hexagonal ZrW₂AlC₂ (space group P6₃/mmc); LDA (remark: doubtful: the average over energy may be far from the value at the Fermi level itself, and can even change the other way); DOS within ~0.4 eV of EF 0.449 states/eV per atom
triclinic CuWO₄ (space group P-1), (001) biaxial strain, ε = +2.4%; SCAN; DOS within ~0.4 eV of EF 0.351 states/eV per atom
Cd4Sn2STe5 (space group P3m1); TASK; DOS within ~0.4 eV of EF 0.108 states/eV per atom
trigonal TiSn₃S₂Se₄Te₂ (space group P3m1), lattice parameters set to TiMo₃S₂Se₄Te₂ values; LDA; DOS within ~0.4 eV of EF 0.625 states/eV per atom
orthorhombic Pt₁₀CdIn (space group Cmmm), ε_biax = +1.6% in the (001) plane, all other strains zero; GGA-PBEsol; DOS within ~0.4 eV of EF 0.895 states/eV per atom; E_strain 12.00 meV atom⁻¹; average in-plane normal stress (+ tensile, − compressive) 7.437 GPa
orthorhombic La₃Rh₄Ge₄ (space group Immm), (001) biaxial strain, ε = -1.5%; r²SCAN; DOS within ~0.4 eV of EF 0.495 states/eV per atom; E_strain 5.125 meV atom⁻¹; average in-plane normal stress (+ tensile, − compressive) -2.663 GPa
WRhPtPd (space group P4mm); GGA-PBEsol; DOS within ~0.4 eV of EF 0.810 states/eV per atom
cubic SrMnSn₃ (space group Pm-3m); HSE (remark: not the ground state); DOS within ~0.4 eV of EF 0.618 states/eV per atom; highest spin moment of any atom 3.936 μ_B
Mn5Co6Ge (space group Immm), -2% uniaxial strain along [001]; r²SCAN; DOS within ~0.4 eV of EF 0.617 states/eV per atom; spin polarization around the Fermi energy 64.03 %; highest spin moment of any atom 3.120 μ_B; E_strain 4.732 meV atom⁻¹; uniaxial stress σ (positive in tension) -6.571 GPa
triclinic C₁₂H₈N₂Te₄ (space group P-1), P = 2 GPa; MS1; DOS within ~0.4 eV of EF 0.078 states/eV per atom
trigonal ordered Hf₀.₇₅Ti₀.₂₅Se₁.₇₅Te₀.₂₅ (space group P3m1); r²SCAN; DOS within ~0.4 eV of EF 0.200 states/eV per atom
cubic Fe₆GeO₈ (space group Fm-3m), P = 6 GPa; AM05; DOS within ~0.4 eV of EF 0.868 states/eV per atom; spin polarization around the Fermi energy -94.56 %; highest spin moment of any atom 1.922 μ_B